Calculations on a Zn atom (bonded to 4 O; 2.97 Å from the defect) at an O vacancy holding two H (charge 0; as two H on metals; the missing O was bonded to 3 In and 1 Zn; nearest metals In at 2.1 Å, Zn at 2.1 Å, In at 2.2 Å, In at 2.6 Å and Zn at 2.9 Å) in amorphous oxide of In and Zn in the atomic ratio 1:3 with LAK on r²SCAN geometries (remark: such values missed their lab check; a learned potential made the glass) yield a ⁶⁷Zn quadrupole coupling C_Q (eQV_zz/h) of 14.1 MHz.